Within r²SCAN+rVV10, the reaction Ru(tmm)(CO)3 → C7H5O3Ru* + H* (by C-H scission; Ru(tmm)(CO)3 = tricarbonyl(trimethylenemethane)ruthenium) at a full inhibitor layer of ethanol (bound by EtOH → C2H5O* + ½ H2; 5.9 per nm²) on bare Mo(110) (1.54 nm² cell) (remark: not checked against measurements; the inhibitors move aside, over an unknown barrier) is found to have an E(adsorbed products) − E(separated reactants) of -0.72 eV.
CH2CNC* dissociation to CHCNC* + H* at the (10-15) surface of ruthenium was studied in RPBE//rev-vdW-DF2 (remark: not checked against measurements), where its reaction energy at infinite separation of the adsorbed species equals 0.25 eV.
Within RPBE//r²SCAN+rVV10, the reaction Cl* + H* → HCl(g) (recombinative desorption) at the two atoms of one dimer (Ge-Cl and Ge-H) on otherwise uncovered Si0.5Ge0.5(001)-2×1, commensurate with the silicon lattice at −2.0% strain (2.36 nm² cell) (remark: not checked against measurements; one random arrangement of the alloy; the reference surface relaxed to a lower form) is found to have an overall reaction energy, products separated of 1.21 eV, a ΔE_rxn (adsorbed products, before desorption) of 1.35 eV and an energy required to desorb the gaseous product of -0.15 eV.
The reaction B-C + HF → B-F + H-C of one molecule with one B-C bond in amorphous Si28B24N54C8H10 cell representing SiBCN with 8 at.% H (at one 1.59 Å bond picked for a low transition state, with the attacked B bonded to 2 N and 1 C, and the leaving C to 3 B and 1 Si at angles of 99°, 116° and 126° to the bond) was studied in rev-vdW-DF2 on r²SCAN+rVV10 geometries (remark: the same calculation in r2SCAN+rVV10 missed its lab check on reaction energies; the glass is a bond-switching model; this glass's gap and easiest reactions may be those of defects), where its energy change on reaction, starting from the free gas and the gas-free glass (negative when favoured) equals -1.77 eV.
Within optB88-vdW//r²SCAN+rVV10, the reaction RuCp2 → C10H9Ru* + H* (by C-H scission; RuCp2 = bis(cyclopentadienyl)ruthenium) at a full inhibitor layer of 3-hexyne (bound by hexyne → C6H9* + ½ H2; 2.7 per nm²), less one molecule per cell, on clean Cu(111) surface (1.48 nm² cell) (remark: not checked against measurements; the inhibitors move aside, over an unknown barrier) is found to have an E(adsorbed products) − E(separated reactants) of -0.27 eV.
Within HSE06-D3(BJ)//r²SCAN+rVV10, the reaction O-H* + AlMe3 → O-AlMe2* + CH4 (AlMe3 = trimethylaluminium) on methylated amorphous SiO2 (a model of SiOCH), with 2.8 Si-CH3 and 1.4 OH per nm² (1.45 nm² cell) (remark: not checked against measurements; one patch of a glass that a learned potential made; the slab may have a lower form) is found to have an E(adsorbed products) − E(separated reactants) of -2.31 eV, a reaction energy including product desorption, relative to the separated reactants of -2.14 eV and an energy of desorption of the volatile product of 0.17 eV.
The reaction NH2* + HexSH → C6H13S* + NH3 (HexSH = hexanethiol) on a-Si3N4 with an areal density of 4.3 per nm² for NH2 and 4.3 per nm² for NH (1.16 nm² cell) was studied in r²SCAN+rVV10 (remark: not checked against measurements; its edge-sharing tetrahedra may be unusually reactive; one patch of a glass that a learned potential made; the slab has a lower form), where its reaction energy including product desorption, relative to the separated reactants equals -0.37 eV.
Within rev-vdW-DF2, hydrogenation of the surface acac ligand to Hacac* by H2O*, leaving OH*, on Rh(211) (Hacac: acetylacetone (enol), acac: acetylacetonate) (remark: not checked against measurements) is found to have a reaction energy at infinite separation of the adsorbed species of -0.24 eV.
Within r²SCAN+rVV10, the reaction C=C + H2O → C(OH)-CH of one molecule with one C=C bond in hydrogenated amorphous carbon (a-C:H, 36 at.% H, C96H54 cell) (at one 1.37 Å bond picked for a low product, with the attacked C bonded to 1 H and 2 C, and the double bond's other C to 3 C at angles of 108° and 127° to the bond) (remark: this method missed its lab check on reaction energies; the glass is a bond-switching model) is found to have an energy change on reaction, starting from the free gas and the gas-free glass (negative when favoured) of -0.93 eV.
Within r²SCAN+rVV10, the reaction [C4H7O]* + Mo(NtBu)2(NMe2)2 → NMe2* + [C4H7O]Mo(NtBu)2(NMe2)* (Mo(NtBu)2(NMe2)2 = bis(tert-butylimido)bis(dimethylamido)molybdenum) at a full inhibitor layer of butanal (bound by butanal → C4H7O* + ½ H2; 5.6 per nm²), less one molecule per cell, on bare TiN(100) (1.78 nm² cell) (remark: not checked against measurements; a product has no bond to the surface, and might desorb; other bonds change too) is found to have an E(adsorbed products) − E(separated reactants) of -0.17 eV.
The etch step (*Si)2(*SiF)SiF + F2(g) → (*Si)(*SiF)SiF2 + *SiF (F2 breaking the Si-Si back bond) on mono-F-terminated Si(100)-(2×1) (one F bonded to each dimer atom) (1.18 nm² cell) was studied in RPBE//r²SCAN+rVV10 (remark: not checked against measurements), where its energy of reaction, separated reactants to product equals -6.09 eV.
the reaction SiFI2* → SiFI* + I* on Si-terminated hexagonal MoSi2(10-11) was studied in RPBE//rev-vdW-DF2 (remark: not checked against measurements; an adsorbate has partly split; the surface itself rearranges), where its reaction energy at infinite separation of the adsorbed species equals -0.58 eV.
Within optB88-vdW//rev-vdW-DF2, BHCl2* dissociation to BCl2* + H* at the (111) surface of iridium (remark: not checked against measurements) is found to have a reaction energy at infinite separation of the adsorbed species of -0.62 eV.
Within RPBE//rev-vdW-DF2, the dissociation of adsorbed SiH3F into adsorbed SiH2F and adsorbed H on the Si-terminated (021) surface of C49-TiSi2 (indexed with a < c < b) (remark: not checked against measurements) is found to have a reaction energy at infinite separation of the adsorbed species of -0.80 eV.
cyclopentadiene dehydrogenation (CpH* → (Cp)* + H*) on Al-terminated Al3Ta(110) was studied in optB88-vdW//rev-vdW-DF2 (remark: not checked against measurements), where its reaction energy at infinite separation of the adsorbed species equals -0.12 eV.
Within rev-vdW-DF2//r²SCAN+rVV10, the reaction aniline → C6H6N* + H* (by C-H scission, on the surface's metal atoms) on O-precovered W(110) (θ = 0.5 ML, threefold hollows, 2×1 structure) (1.13 nm² cell) (remark: not checked against measurements) is found to have an E(adsorbed products) − E(separated reactants) of -0.59 eV.